Calculated properties

1. Sc$_2$AuIn [#123]: r2SCAN+SOC (remark: doubtful) average Fermi velocity 3.822 10⁵ m/s
2. LaCo [#166]: SCAN average Fermi velocity 1.695 10⁵ m/s